Simulation summary

MgCd₂Cl₆ [C2/m] by r2SCAN+rVV10 → hole effective mass mh* at 15° from [100] 1.4 mₑ, effective mass of holes at 15° to the ab-plane normal 2.9 mₑ, hole effective mass along the b axis 3.1 mₑ
Pb(XeF2)3(PF6)2 [C2/m] by r2SCAN+rVV10 → hole effective mass along the b axis 2.2 mₑ, hole effective mass at 3° from the normal to the bc plane 2.8 mₑ, mh* (3° from c) 6.8 mₑ